First-principles data

With r2SCAN, we obtain for Ga-site Zr in zinc-blende GaP (charge +1) a mean QTAIM charge q(P) of 4 atoms 2.5 Å from the centre of the defect of -1.01 e, a mean QTAIM charge q(Ga) of 12 atoms 3.9 Å from the centre of the defect of 0.80 e and a QTAIM charge of a single P atom 4.5 Å away from the defect centre of -0.80 e.
With r²SCAN on r²SCAN+rVV10 geometries, we obtain for a P atom (in C4H10O3P; bonded to 3 O and C) of reacted BuPO3H2 (split into C4H10O3P (on Ti) and H (on Ti)) on bare TiN(100) (coverage 0.56 per nm²) (remark: other products may be lower) a Bader effective charge of phosphorus in the ground state of 3.50 e.